Computed values

r2SCAN predicts that LiHP2O6 (C2/c) has a formation energy per atom of -2.15 eV atom⁻¹.
PBEsol gives the (2 1 1) facet of B2 AlSc (Pm$\bar{3}$m) an E$_{surf}$ of 1.58 J/m^2.
HSE06 predicts that monoclinic Al$_2$BeSiN$_4$ (Pc) has a calculated smallest direct band-gap energy E$_g$,dir of 6.52 eV.
spin-polarised G0W0@HSE06 (with r²SCAN+U's spin-orbit coupling added) gives orthorhombic V$_4$MgO$_{10}$ (Amm2) (start: HSE06) a QP band gap E$_g$ (G0W0/HSE06, with SOC) of 2.47 eV, a CBM spin splitting (G0W0+SOC, HSE06 starting point) of 0.00 eV and an offset of the lowest unoccupied d level above the conduction band edge from HSE06-based G₀W₀ including spin-orbit coupling of 0.00 eV.